Within harmonic transition-state theory on optB88-vdW//rev-vdW-DF2, the formation of 2 O* from surface-bound O2 on the (111) facet of Rh with CH2CHCH2 already adsorbed at an areal density of 3.0 nm⁻² (lateral cell area: 1.01 nm²) (remark: the same calculation in rev-vdW-DF2 missed its lab check on clean surfaces' barriers) is found to have a log₁₀ of the forward rate constant k_f (s⁻¹) at 200 °C of 12.6, a log₁₀ of the forward rate constant k_f (s⁻¹) at 300 °C of 12.7, a log₁₀ of the forward rate constant k_f (s⁻¹) at 400 °C of 12.8 and a log10 of the reverse rate constant in s⁻¹ at 300 °C, per site at unit coverages of -9.1.